First-principles data

Crystal	System	Method	Remark	⁶⁹Ga nuclear quadrupole coupling eQV_zz/h [MHz]	Local spin population from Voronoi analysis [electrons]
alpha-gallium mononitride	Ga-on-N antisite, charge +3, spin 1/2, about Cs symmetry, nucleus: Ga with 3 N at 1.85 to 1.99 Å and 1 Ga at 2.39 Å, 2.39 Å from the atom with the most spin, mean of 2 alike	DD-PBE0 on HSE06 geometries	this charge is never the stable one	75.0	0.059